Simulation summary

r²SCAN+D3(BJ) run on C46H44N6Se2 (No. 2) finished: shear modulus (VRH average) = 3.65 GPa, Hill-averaged Young's modulus = 9.92 GPa, ν (Hill average) = 0.359
MACE-MPA-0 (machine-learned potential) run on Cr8Co (I4/mmm) finished: shear modulus (VRH average) = 108.3 GPa, Hill-averaged Young's modulus = 269.9 GPa, stiffness matrix element C11 = 338.3 GPa, stiffness matrix element C12 = 93.08 GPa, stiffness matrix element C13 = 97.10 GPa, stiffness matrix element C33 = 341.0 GPa
PET-MAD-S 1.6 (machine-learned potential) run on Hf3ZrN4 (Pm-3m) finished: shear modulus (VRH average) = 129.1 GPa, Hill-averaged Young's modulus = 325.2 GPa, stiffness matrix element C11 = 520.1 GPa, stiffness matrix element C12 = 77.62 GPa, stiffness matrix element C44 = 88.61 GPa, ν (Hill average) = 0.259
MACE-MPA-0 (machine-learned potential) run on Au8W (No. 139) (remark: doubtful: it relaxed to a cell whose proportions differ from the given one's by over 8%) finished: shear modulus (VRH average) = 27.04 GPa, Hill-averaged Young's modulus = 76.27 GPa, stiffness matrix element C11 = 169.6 GPa, stiffness matrix element C12 = 122.1 GPa, stiffness matrix element C13 = 131.2 GPa, stiffness matrix element C33 = 166.0 GPa
PET-OMat-S (machine-learned potential) run on PTi2 (No. 62) finished: shear modulus (VRH average) = 92.31 GPa, Hill-averaged Young's modulus = 230.2 GPa, ν (Hill average) = 0.247, polycrystalline longitudinal sound velocity = 7.606 km/s, transverse sound velocity v_t of the polycrystalline aggregate = 4.409 km/s, elastic Debye temperature θ_D = 593.7 K
EAM (force field) run on AlNi2Ta2 (No. 127) finished: shear modulus (VRH average) = 68.86 GPa, Hill-averaged Young's modulus = 184.7 GPa, stiffness matrix element C11 = 272.0 GPa, stiffness matrix element C12 = 144.4 GPa, stiffness matrix element C13 = 168.1 GPa, stiffness matrix element C33 = 240.8 GPa
EAM (force field) run on AgAlCo2 (No. 123) finished: shear modulus (VRH average) = 49.41 GPa, Hill-averaged Young's modulus = 132.6 GPa, stiffness matrix element C11 = 177.3 GPa, stiffness matrix element C12 = 117.0 GPa, stiffness matrix element C13 = 121.7 GPa, stiffness matrix element C33 = 182.7 GPa
MACE-MPA-0 (machine-learned potential) run on GaLiO4Zn2 (No. 121) finished: shear modulus (VRH average) = 47.39 GPa, Hill-averaged Young's modulus = 124.3 GPa, stiffness matrix element C11 = 140.7 GPa, stiffness matrix element C12 = 89.23 GPa, stiffness matrix element C13 = 95.99 GPa, stiffness matrix element C33 = 142.7 GPa
PET-OMAD-S (machine-learned potential) run on GaN8ScY6 (No. 10) finished: shear modulus (VRH average) = 99.69 GPa, Hill-averaged Young's modulus = 249.5 GPa, ν (Hill average) = 0.252, polycrystalline longitudinal sound velocity = 7.119 km/s, transverse sound velocity v_t of the polycrystalline aggregate = 4.101 km/s, elastic Debye temperature θ_D = 572.1 K
GFN1-xTB (tight binding) run on SiSn (No. 115) finished: shear modulus (VRH average) = 22.41 GPa, Hill-averaged Young's modulus = 60.69 GPa, stiffness matrix element C11 = 104.9 GPa, stiffness matrix element C12 = 43.22 GPa, stiffness matrix element C13 = 58.21 GPa, stiffness matrix element C33 = 94.68 GPa
MACE-MPA-0 (machine-learned potential) run on La2Mg2OSb2 (No. 139) finished: shear modulus (VRH average) = 29.76 GPa, Hill-averaged Young's modulus = 76.61 GPa, stiffness matrix element C11 = 92.35 GPa, stiffness matrix element C12 = 55.95 GPa, stiffness matrix element C13 = 31.28 GPa, stiffness matrix element C33 = 118.3 GPa
PET-OMat-S (machine-learned potential) run on NiV7 (No. 229) finished: shear modulus (VRH average) = 31.73 GPa, Hill-averaged Young's modulus = 89.94 GPa, stiffness matrix element C11 = 279.5 GPa, stiffness matrix element C12 = 132.7 GPa, stiffness matrix element C44 = 16.65 GPa, ν (Hill average) = 0.417
PBEsol run on MgS (No. 186), relaxed from P63mc finished: shear modulus (VRH average) = 18.21 GPa, Hill-averaged Young's modulus = 49.48 GPa, stiffness matrix element C11 = 84.67 GPa, stiffness matrix element C12 = 50.75 GPa, stiffness matrix element C13 = 40.18 GPa
SevenNet-0 (machine-learned potential) run on FeGa2Hf (No. 63) finished: shear modulus (VRH average) = 28.44 GPa, Hill-averaged Young's modulus = 78.65 GPa, ν (Hill average) = 0.383, polycrystalline longitudinal sound velocity = 3.847 km/s, transverse sound velocity v_t of the polycrystalline aggregate = 1.677 km/s, elastic Debye temperature θ_D = 226.9 K
PET-OMat-S (machine-learned potential) run on Ag2BaGeS3Se (No. 4) finished: shear modulus (VRH average) = 14.98 GPa, Hill-averaged Young's modulus = 39.00 GPa, ν (Hill average) = 0.302, polycrystalline longitudinal sound velocity = 3.289 km/s, transverse sound velocity v_t of the polycrystalline aggregate = 1.752 km/s, elastic Debye temperature θ_D = 197.8 K
PET-OMat-S (machine-learned potential) run on AgCu2GaSe4 (No. 121) finished: shear modulus (VRH average) = 12.81 GPa, Hill-averaged Young's modulus = 35.86 GPa, stiffness matrix element C11 = 71.86 GPa, stiffness matrix element C12 = 58.59 GPa, stiffness matrix element C13 = 53.20 GPa, stiffness matrix element C33 = 64.73 GPa
rVV10 run on C10H4F2O2S (No. 62) finished: shear modulus (VRH average) = 5.61 GPa, Hill-averaged Young's modulus = 14.97 GPa, ν (Hill average) = 0.334
PET-OMat-S (machine-learned potential) run on CaIr3NbTa (No. 139) finished: shear modulus (VRH average) = 55.12 GPa, Hill-averaged Young's modulus = 146.2 GPa, stiffness matrix element C11 = 201.7 GPa, stiffness matrix element C12 = 89.65 GPa, stiffness matrix element C13 = 107.8 GPa, stiffness matrix element C33 = 260.6 GPa
PET-MAD-S 1.6 (machine-learned potential) run on C2Sn2TiZr3 (No. 156) finished: shear modulus (VRH average) = 80.37 GPa, Hill-averaged Young's modulus = 194.7 GPa, stiffness matrix element C11 = 215.5 GPa, stiffness matrix element C12 = 55.27 GPa, stiffness matrix element C13 = 66.08 GPa, stiffness matrix element C33 = 206.2 GPa
PET-MAD-S 1.6 (machine-learned potential) run on C4TaZr3 (No. 221) finished: shear modulus (VRH average) = 157.1 GPa, Hill-averaged Young's modulus = 380.1 GPa, stiffness matrix element C11 = 495.7 GPa, stiffness matrix element C12 = 79.64 GPa, stiffness matrix element C44 = 130.0 GPa, ν (Hill average) = 0.210
CHGNet 0.3.0 (machine-learned potential) run on BaO8SnV2 (No. 164) finished: shear modulus (VRH average) = 13.37 GPa, Hill-averaged Young's modulus = 36.69 GPa, stiffness matrix element C11 = 87.90 GPa, stiffness matrix element C12 = 51.08 GPa, stiffness matrix element C13 = 27.67 GPa, stiffness matrix element C33 = 60.31 GPa
r2SCAN run on cubic CaSiO3 perovskite (Pm-3m) finished: shear modulus (VRH average) = 170.8 GPa, Hill-averaged Young's modulus = 415.4 GPa, stiffness matrix element C11 = 391.1 GPa, stiffness matrix element C12 = 169.8 GPa, stiffness matrix element C44 = 228.6 GPa
MACE-MPA-0 (machine-learned potential) run on Ti7FeN2 (Fm-3m) (remark: not the ground state) finished: shear modulus (VRH average) = 66.49 GPa, Hill-averaged Young's modulus = 173.9 GPa, stiffness matrix element C11 = 232.3 GPa, stiffness matrix element C12 = 109.7 GPa, stiffness matrix element C44 = 70.20 GPa, ν (Hill average) = 0.307
PET-OMAD-S (machine-learned potential) run on Ag2AlAuSc4 (No. 166) finished: shear modulus (VRH average) = 34.18 GPa, Hill-averaged Young's modulus = 90.99 GPa, stiffness matrix element C11 = 148.2 GPa, stiffness matrix element C12 = 69.63 GPa, stiffness matrix element C13 = 51.14 GPa, stiffness matrix element C33 = 168.4 GPa